Calculations on Mn4CN in Fdd2 with DFT-r2SCAN yield an average distance from C to its 6 nearest neighbors of 1.972 Å.